Task: estimate the GGA-PBEsol result for In4AlP3As2 in I-4m2.
Answer: formation enthalpy -0.2 eV per atom

Task: estimate the SevenNet-l3i5 (machine-learned potential) result for Sr2LiO2I in R-3m.
Answer: formation enthalpy -2.2 eV per atom

Q: What does PET-OMat-S (machine-learned potential) give for Ti4FeC2N3 in R3m?
A: The formation enthalpy is -1.1 eV per atom.

Task: estimate the r2SCAN+D3(BJ) result for Ca2Ir4InGe3 in P-4m2.
Answer: formation enthalpy -0.6 eV per atom

Task: estimate the r²SCAN result for ordered PtTe0.75Se1.25 in Pm.
Answer: formation enthalpy -0.4 eV per atom

Q: What does PET-MAD-S 1.6 (machine-learned potential) give for La5AgSe8 in I-4?
A: The formation enthalpy is -2.1 eV per atom.

Q: What does GGA-PBEsol give for MnCr2TiSe6 in R3?
A: The formation enthalpy is -0.6 eV per atom.

Task: estimate the LDA result for Ti8Ni in I4/mmm (remark: doubtful: it includes the strain energy of another functional's geometry).
Answer: formation enthalpy 0.0 eV per atom

Q: What does PET-MAD-S 1.6 (machine-learned potential) give for CdAl4Sb4Se in R3m?
A: The formation enthalpy is -0.4 eV per atom.

Q: What does HSE give for Hf2NbSi2Ge in Cmmm?
A: The formation enthalpy is -0.4 eV per atom.

Q: What does mBEEF give for La9Fe2Sn3 in P-3m1 (remark: doubtful: it includes the strain energy of another functional's geometry)?
A: The formation enthalpy is -0.5 eV per atom.

Q: What does HSE give for Mg2Ge2NSb3 in C2?
A: The formation enthalpy is -0.1 eV per atom.

Task: estimate the LDA result for Sb2STe2 in P2/m.
Answer: formation enthalpy -0.2 eV per atom

Q: What does MS1 give for C2H6Br5SeTa in Cmc2_1 (remark: doubtful: it includes the strain energy of another functional's geometry)?
A: The formation enthalpy is -0.5 eV per atom.

Q: What does BEEF-vdW give for Ba2PtCu in P2_1/m?
A: The formation enthalpy is -0.5 eV per atom.

Task: estimate the r2SCAN+D3(BJ) result for C5H3At2N in Fmm2.
Answer: formation enthalpy 0.1 eV per atom